zinc blende GeSi, Br-on-Ge substitution (Br$_{Ge}$), ordered model, charge +1, no free-carrier scattering, 1e20 defects/cm³ by PBEsol (partly with r2SCAN force constants) + T-matrix and Boltzmann transport (remark: the same calculation in r2SCAN missed its lab check on dopants that give free carriers; rough, as its electronic state depends on the k-points; the real, disordered material conducts heat much less well) -> phonon thermal conductivity at 300 K with the defect's mass mismatch but unchanged force constants 107 W m⁻¹ K⁻¹, κ$_L$ (300 K, defect IFC perturbation only) 33.8 W m⁻¹ K⁻¹